Task: estimate the PBEsol result for Ruddlesden-Popper Sr$_5$Ti$_4$O$_{13}$ with 2 Ti replaced by Zr per 2 formula units (lowest arrangement found, stress-free, space group Cc, the ideal Ruddlesden-Popper cell's axes a ≤ b) (remark: not checked against measurements; the cell is polar, so this may be a frozen ferroelectric's response; includes local shifts around the defects).
Answer: ionic dipole moment per unit volume from formal charges 4.2 μC/cm²

Task: estimate the PBEsol result for Y/F co-doped BaTiO$_3$ perovskite (1 Y replacing Ti and 1 F replacing O per 8 f.u.) (lowest-energy configuration found, zero stress, space group P1, pseudocubic axes with a ≤ b ≤ c) (remark: not checked against measurements; the cell is polar, so this may be a frozen ferroelectric's response; includes local shifts around the defects).
Answer: ionic dipole moment per unit volume from formal charges 22.4 μC/cm²

Q: What does r2SCAN+rVV10 give for anatase TiO2 with 1 Gd for Ti and 1 F for O in 16 formula units (lowest arrangement found, stress-free, space group Pm, the ideal anatase cell's axes a ≤ b) (remark: not checked against measurements; functionals give different space groups; the cell is polar, so this may be a frozen ferroelectric's response; includes local shifts around the defects)?
A: The ionic dipole moment per unit volume from formal charges is 2.2 μC/cm².

Task: estimate the PBEsol result for an anatase cell of 12 TiO$_2$ units with 4 Zn and 8 Sb occupying Ti positions (lowest-energy configuration found, zero stress, space group Cm, ideal anatase axes with a ≤ b) (remark: not checked against measurements; includes local shifts around the defects).
Answer: ionic dipole moment per unit volume from formal charges 2.1 μC/cm²

Task: estimate the LDA result for perovskite CaTiO$_3$:Cd (1 Cd_Ca per 8 f.u.) (σ = 0, SG Pm, a$_{pc}$ ≤ b$_{pc}$ ≤ c$_{pc}$) (remark: not checked against measurements; the perovskite cell's tilts and polarity may come from its cation order; the cell is polar, so this may be a frozen ferroelectric's response; includes local shifts around the defects).
Answer: ionic dipole moment per unit volume from formal charges 7.5 μC/cm²

Task: estimate the r2SCAN+rVV10 result for perovskite-type SrZrO$_3$ incorporating 1 Sc on the Zr sublattice and 1 H in the interstices per 8 formula units (lowest-energy configuration found, zero stress, space group P1, pseudocubic axes with a ≤ b ≤ c) (remark: not checked against measurements; the cell is polar, so this may be a frozen ferroelectric's response; includes local shifts around the defects).
Answer: ionic dipole moment per unit volume from formal charges 1.8 μC/cm²

Task: estimate the r2SCAN+rVV10 result for NaCl-type BaO with 1 Ca substituted for Ba per 16 formula units (equilibrium R3m lattice, pseudocubic axes a, b, c from shortest to longest) (remark: not checked against measurements; the cell is polar, so this may be a frozen ferroelectric's response; includes local shifts around the defects).
Answer: ionic dipole moment per unit volume from formal charges 3.6 μC/cm²

Q: What does LDA give for Ba-deficient perovskite BaTiO$_3$ with 1 Ba-site vacancy and 2 Ba-site Gd per 8 f.u. (lowest-energy config. found, stress = 0, SG P4mm, pseudocubic a ≤ b ≤ c) (remark: not checked against measurements; functionals give different forms of the perovskite cell; the cell is polar, so this may be a frozen ferroelectric's response; includes local shifts around the defects)?
A: The ionic dipole moment per unit volume from formal charges is 42.5 μC/cm².

Q: What does r2SCAN+rVV10 give for rutile TiO$_2$ codoped with 1 B_Ti and 1 Ta_Ti per 16 f.u. (stress-free P1 cell, most stable atomic arrangement found, axes from the ideal rutile unit cell (a ≤ b)) (remark: not checked against measurements; the rutile cell can't hold a distortion that may lower it; the cell is polar, so this may be a frozen ferroelectric's response; undoped rutile TiO2 comes out much too soft; includes local shifts around the defects)?
A: The ionic dipole moment per unit volume from formal charges is 15.5 μC/cm².

Q: What does LDA give for a rutile TiO$_2$ supercell (16 formula units) with 3 V and 1 Li substituting for Ti atoms (lowest-energy configuration in the search, zero-stress geometry, symmetry Cm, a ≤ b along the parent rutile axes) (remark: not checked against measurements; functionals disagree on whether it's polar; the cell is polar, so this may be a frozen ferroelectric's response; undoped rutile TiO2 comes out much too soft; includes local shifts around the defects)?
A: The ionic dipole moment per unit volume from formal charges is 16.2 μC/cm².

Q: What does LDA give for (B, F) co-doped anatase TiO$_2$ (1 B_Ti + 1 F_O in 16 f.u.) (lowest-energy configuration found, zero stress, space group P1, axes of the ideal anatase cell with a ≤ b) (remark: not checked against measurements; the cell is polar, so this may be a frozen ferroelectric's response; includes local shifts around the defects)?
A: The ionic dipole moment per unit volume from formal charges is 11.4 μC/cm².

Q: What does LDA give for a SrZrO$_3$–BaZrO$_3$ perovskite superlattice with (111) orientation (1 and 1 cation planes in turn, stress-free, space group Pmn21, pseudocubic axes a ≤ b ≤ c) (remark: not checked against measurements; the cell is polar, so this may be a frozen ferroelectric's response)?
A: The ionic dipole moment per unit volume from formal charges is 3.0 μC/cm².